{"formula": "C", "sg": "Fd-3m", "case": "Ge on C's site next to interstitial C, charge +1, spin 1/2, about C1 symmetry, nucleus: C with 3 C at 1.52 Å and 1 Ge at 1.81 Å, 4.12 Å from the atom with the most spin", "xc": "r²SCAN on HSE06 geometries", "remark": "in a test radical the isotropic part was over 25% off the all-electron value", "carbon-13 contact hyperfine coupling [MHz]": 15.9, "b(¹³C) (where A∥ = a + 2b) [MHz]": 2.86}
{"formula": "4H-SiC", "case": "Mg–N complex (MgSi–NC), 4H polytype, charge +1, spin 1, on the hexagonal site of C and the quasi-cubic site of Si, about Cs symmetry, nucleus: C with 3 Si at 1.85 to 1.87 Å and 1 Mg at 2.13 Å, with the most spin, mean of 2 alike", "xc": "r²SCAN on HSE06 geometries", "remark": "in a test radical the isotropic part was over 25% off the all-electron value", "carbon-13 contact hyperfine coupling [MHz]": 28.4, "b(¹³C) (where A∥ = a + 2b) [MHz]": 19.2}